Computed values

- non-crystalline In-Ga oxide of metal composition In:Ga = 3:1, O atom (neighbours In at 2.06 Å (which has 6 O), In at 2.11 Å (6 O), In at 2.13 Å (6 O); 3.42 Å from the defect) at an O vacancy with one H 2.3 Å away (charge -1; as H on metal; the missing O was bonded to 3 In; the metals nearest to the vacant site are In at 1.3 Å, In at 2.0 Å, In at 2.5 Å, In at 3.7 Å and In at 3.8 Å): HSE06 on r²SCAN geometries (remark: such values missed their lab check; a learned potential made the glass; the structure isn't a minimum in HSE06; it may ionize in a larger cell; metals trap two of the electrons, and in HSE06 such forms are almost never as stable as charge +1) oxygen-17 quadrupolar coupling C_Q -3.55 MHz, quadrupolar asymmetry parameter ηQ 0.48
- gas-phase reaction Hf(NHtBu)(OMe)3 → Hf(OMe)3 + NHtBu: a collision-limit estimate on r²SCAN-D4//PBE0-D3(BJ) (remark: not checked against measurements) common logarithm of an upper bound on the high-pressure-limit rate constant in s⁻¹ at 200 °C -21.9, common logarithm of an upper bound on the high-pressure-limit rate constant in s⁻¹ at 300 °C -14.4, common logarithm of an upper bound on the high-pressure-limit rate constant in s⁻¹ at 400 °C -9.2
- SiO2/Si(001) interface (model 3), Si dangling bond (backed by three Si, a centre of the Pb family) near the interface, 0.9 Å into the Si from interface 1, total charge 0, reaction: Si• + H2 → Si-H + H: hybrid DFT (HSE06) (remark: one path at one site in one model; this method missed its lab check) ΔE_rxn (separated reactants → separated products) 1.09 eV
- La2O3(0001) (hexagonal phase, clean surface), F atom (bonded to 2 La of the surface) of reacted F2 (split into 2 × F (on La)), at a coverage of 0.83/nm²: PBEsol ΔSCF on r²SCAN+rVV10 geometries (remark: not checked against measurements; other products may be lower; a little less sure, as it converged slowly) ΔBE(F 1s) vs. F bonded to F in F2(g) -8.54 eV
- OH-terminated m-HfO2(-111) (terminal OH: 2.3 nm⁻², bridging OH: 2.3 nm⁻²), surface Hf atom (bonded to 6 O, and to O of the adsorbate; 1.5 Å below the adsorbate-free surface's top heavy atom) beside the adsorbed product of the step O-ZnEt* + H2O → O-Zn(OH)* + C2H6 (earlier: ZnEt2 binds at O-H and loses Et as C2H6), at a coverage of 0.76/nm²: HSE06 ΔSCF on r²SCAN+rVV10 geometries (remark: its lab check passed, but had no case like this; the product may have lower forms; less sure for a transition metal in a compound) Hf 4f7/2 core-level shift with respect to the substrate line 0.14 eV
- bare W(110), Si atom (bonded to C and 3 Cl) of intact adsorbed Si(nPr)Cl3, coverage 0.88 per nm²: r²SCAN ΔSCF on r²SCAN+rVV10 geometries (remark: not checked against measurements; at best metastable, as a reacted form is lower) core-level Si 2p3/2 binding-energy shift (relative to Si bonded to C and 3 Cl in gaseous Si(nPr)Cl3, after adding the adsorbate-free surface's work function) -1.16 eV, initial-state part of the Si 2p3/2 shift (relative to Si bonded to C and 3 Cl in gaseous Si(nPr)Cl3, after adding the adsorbate-free surface's work function) 1.34 eV, final-state (screening) part of the Si 2p3/2 shift (relative to Si bonded to C and 3 Cl in gaseous Si(nPr)Cl3, after adding the adsorbate-free surface's work function) -2.50 eV
- amorphous In-Ga-Zn oxide (In:Ga:Zn = 1:3:6), O atom (bonded to 2 Ga and 1 Zn; 3.64 Å from the defect) at interstitial H (charge +1; as a hydroxyl; nearest metals Ga at 2.2 Å, Zn at 2.3 Å, Zn at 2.3 Å, Zn at 2.7 Å and Zn at 2.8 Å): DFT (r2SCAN) (remark: not checked against measurements; a learned potential made the glass; includes a lasting rearrangement of the glass; without the cell's charged background, about 0.2 eV higher per unit of positive charge; with the core hole its sign may differ) initial-state contribution to the O 1s binding energy shift from the average over O atoms in the defect-free film 0.18 eV, O 1s binding energy shift without final-state effects, relative to the same atom in the absence of the defect 0.57 eV
- AlCpI2 adsorbed on Al-terminated D023-ZrAl3(110): rev-vdW-DF2 (remark: some starts fell apart, so it may be short-lived) minimum bond length from adsorbed-species aluminum to surface zirconium 2.80 Å, shortest Al(adsorbate)–Al(surface) bond length 2.95 Å, minimum bond length from adsorbed-species iodine to surface aluminum 2.82 Å, Al-C bond length of the adsorbed species 2.15 Å, longest C-C bond length in the adsorbate 1.45 Å, Al-I bond length of the adsorbed species 2.83 Å
- HfZrO4 (Pc), defect pair of Mg replacing Hf and C replacing O, alloy with ordered site occupancies, energetically preferred defect structure taken separately for each charge: DD-r²SCAN (remark: not checked against measurements) charge-state -2 relaxation volume, Fermi level pinned to the valence band edge 7.1 Å3, relaxation volume of the defect with charge -2, electron chemical potential at the CBM 2.8 Å3, slope of defect formation energy vs. (001) biaxial tensile strain, charge state -2, Fermi level at VBM -54 meV/%, rate of change of formation energy with axial tensile strain, stress applied along [100] only, charge -2, electron chemical potential at the valence band maximum 124 meV/%
- TiSi2 (Fddd), Ar bound to the Si vacancy: RPBE on rescaled r²SCAN geometries (remark: not checked against measurements; the small cell strains the interstitial, raising its energy) log₁₀(N_vac/N_host) for a trapped Ar fraction of 0.5 at T = 100 °C -60.1, log₁₀(N_vac/N_host) for a trapped Ar fraction of 0.5 at T = 400 °C -33.4, log₁₀(N_vac/N_host) for a trapped Ar fraction of 0.5 at T = 800 °C -21.0
- amorphous 2:3:1 indium-gallium-zinc oxide, O atom (bonded to 1 In and 2 Ga; 2.61 Å from the defect) at an O vacancy holding one H (charge -1; as H on metal; the missing O was bonded to 1 In, 2 Ga and 1 Zn; nearest metals Zn at 1.6 Å, Ga at 2.0 Å, Ga at 2.1 Å, In at 2.5 Å and Ga at 2.9 Å): DFT (r2SCAN) (remark: not checked against measurements; a learned potential made the glass; it may ionize in a larger cell; metals trap two of the electrons, and in HSE06 such forms are almost never as stable as charge +1; without the cell's charged background, about 0.2 eV higher per unit of positive charge; with the core hole its sign may differ) initial-state contribution to the O 1s binding energy shift from the average over O atoms in the defect-free film 0.08 eV, O 1s binding energy shift without final-state effects, relative to the same atom in the absence of the defect -0.17 eV
- monoclinic ZrO2 (P21/c), Sr on Zr's site next to a vacancy of O, charge -1, spin 1/2, on the O site with 3 Zr at a mean 2.09 Å, about C1 symmetry, nucleus: Zr with 6 O at 2.07 to 2.18 Å, with the most spin: hybrid DFT (HSE06) integrated spin magnetization in the atom's Voronoi volume 0.294 electrons, local s-channel spin population (PAW-sphere projection) 0.028 electrons, integrated p spin density inside the atomic PAW sphere 0.008 electrons, d-orbital spin population in the atom's PAW sphere 0.110 electrons, Nf↑ − Nf↓ in the atom's PAW sphere 0.001 electrons